DFT results

[LDA] ZrSiN2O (space group Cm): harmonic mean of the directional hole effective masses = 1.360 m₀
[PBE] Ga2Al2N3As (space group P3m1), -2% uniaxial strain along [11-20]: mean transverse normal strain = 0.491 %
[WC] ordered Ta0.25Nb0.75P (space group P1), P1 order with 50% unlike pairs (remark: doubtful: it includes the strain energy of another functional's geometry): energy difference ΔE with respect to the Cm ordered configuration = 0.061 meV per atom
[PET-MAD-S 1.6 (machine-learned potential)] B2 BeNi, -0.8% biaxial strain in the (001) plane: atomic volume = 8.6 Å³/atom
[HSE06@PBE] Na3LiZn2S4 (space group Imm2): computed energy band gap = 2.52 eV
[SevenNet-0 (machine-learned potential)] In2GaAlO6 (space group Cm): frequency of the lowest Γ-point optical mode (negative values denote imaginary frequencies) = -91.29 cm^-1
[RPBE] ordered In0.75Al0.25N (space group Cm), +0.75% biaxial strain in the (001) plane: computed energy band gap = 0.33 eV
[r2SCAN] FeNiP2Br2 (space group Pm), at 9 GPa: near-Fermi-level density of states (DOS, window half-width ≈ 0.2 eV) = 0.522 states/eV per atom
[PBEsol] Ru7Pt3 (space group Amm2), -2.4% uniaxial strain along [001]: lattice constant a = 4.337 angstrom, lattice constant b = 2.739 angstrom, lattice constant c = 23.00 angstrom, ρ_calc = 15.71 g/cc, ⟨d_NN⟩ = 2.645 angstrom, shortest bond length from Pt to its first coordination sphere = 2.660 angstrom
[rev-vdW-DF2] TiPtS2Se2 (space group P-3m1), +2% biaxial strain in the (0001) plane: lattice constant a = 3.656 angstrom, lattice constant c = 10.73 angstrom, ρ_calc = 6.217 g/cc, ⟨d_NN⟩ = 2.500 angstrom, shortest bond length from S to its first coordination sphere = 2.489 angstrom, longest center-to-vertex distance in the S coordination polyhedron = 2.489 angstrom
[PBE] hafnium dihydride (space group I4/mmm), on the lattice of TiH2 (remark: without LO-TO splitting): highest phonon wavenumber at q = 0 (without LO–TO splitting) = 1594 cm^-1
[PBE] CuVOTe (space group P4/nmm): atomic volume = 16.3 Å³/atom